Calculated properties

CaLa$_{2}$TiO$_{6}$ (space group No. 148) was studied in DFT-r2SCAN, where its calculated density equals 5.639 g/cm³, its mean NN distance equals 2.079 Å, its lattice parameter a equals 5.851 Å, its unit cell dimension c equals 13.76 Å and its average nearest-neighbor distance at the 6-coordinate Ti site equals 1.968 Å. CsInRuH$_{6}$ (space group No. 149) was studied in DFT-PBEsol, where its calculated density equals 4.601 g/cm³, its mean NN distance equals 1.852 Å, its lattice parameter a equals 4.708 Å, its unit cell dimension c equals 6.673 Å and its average nearest-neighbor distance at the 6-coordinate Cs site equals 2.751 Å. Heusler MgPd$_{2}$In was studied in DFT-r2SCAN, where its calculated density equals 8.809 g/cm³, its mean NN distance equals 2.783 Å, its lattice parameter a equals 6.426 Å and its average nearest-neighbor distance at the 8-coordinate Mg site equals 2.783 Å. Hf$_{2}$MgN (space group No. 63) was studied in DFT-r2SCAN, where its calculated density equals 9.788 g/cm³, its mean NN distance equals 2.348 Å, its lattice parameter a equals 3.218 Å, its b-axis length equals 18.34 Å, its unit cell dimension c equals 4.546 Å and its average nearest-neighbor distance at the 2-coordinate Mg site equals 2.730 Å. AgNiP (space group No. 187) was studied in DFT-PBEsol, where its calculated density equals 7.693 g/cm³, its mean NN distance equals 2.371 Å, its lattice parameter a equals 3.749 Å, its unit cell dimension c equals 3.503 Å and its average nearest-neighbor distance at the 12-coordinate Ag site equals 2.784 Å. BeMn$_{3}$Se$_{4}$ (space group No. 160) was studied in DFT-HSE06 (remark: not the ground state), where its calculated density equals 4.240 g/cm³, its mean NN distance equals 2.444 Å, its lattice parameter a equals 4.043 Å, its unit cell dimension c equals 40.65 Å and its average nearest-neighbor distance at the 4-coordinate Mn site equals 2.546 Å. rhombohedral moly disulfide was studied in r2SCAN+rVV10, where its calculated density equals 4.909 g/cm³, its mean NN distance equals 2.404 Å, its lattice parameter a equals 3.175 Å, its unit cell dimension c equals 18.61 Å and its average nearest-neighbor distance at the 3-coordinate S site equals 2.404 Å. Experiment gives it a density of 5.0098 g/cm³ (3R, single crystal) and a = 3.164 Å (3R). BaSrAuAs (space group No. 216) was studied in DFT-r2SCAN, where its calculated density equals 6.931 g/cm³, its mean NN distance equals 3.381 Å, its lattice parameter a equals 7.808 Å and its average nearest-neighbor distance at the 8-coordinate As site equals 3.381 Å. Within DFT-PBEsol, ordered GaSe$_{0.5}$S$_{0.5}$ (space group No. 160) is found to have a calculated density of 5.369 g/cm³, a mean NN distance of 2.613 Å, a lattice parameter a of 3.650 Å, a unit cell dimension c of 20.14 Å and an average nearest-neighbor distance at the 6-coordinate Ga site of 2.700 Å. Within DFT-r2SCAN, LaTaTe$_{4}$ (space group No. 36) is found to have a calculated density of 6.913 g/cm³, a mean NN distance of 2.837 Å, a lattice parameter a of 5.363 Å, a b-axis length of 20.19 Å, a unit cell dimension c of 7.369 Å and a mean distance between the Te site and its first-shell neighbors of 2.761 Å. Within r2SCAN+D3(BJ), ordered HfI$_{0.5}$Cl$_{0.5}$Br$_{2}$ (space group No. 6) is found to have a calculated density of 5.471 g/cm³, a mean NN distance of 2.647 Å, a lattice parameter a of 6.770 Å, a b-axis length of 6.178 Å, a unit cell dimension c of 6.869 Å and a lattice angle β of the conventional cell of 117.6 deg. Cu$_{6}$SiO$_{8}$ (space group No. 216) was studied in DFT-r2SCAN, where its calculated density equals 4.163 g/cm³, its mean NN distance equals 1.816 Å, its lattice parameter a equals 9.500 Å and its average nearest-neighbor distance at the 2-coordinate Cu site equals 1.907 Å.